Simulation summary

1. Ag₂Au₃Sn (P1): WC (remark: doubtful: it includes the strain energy of another functional's geometry) energy of mixing ΔE_mix (reference states: Au₅Sn and Ag₅Sn, both in space group R32) -36.81 meV per atom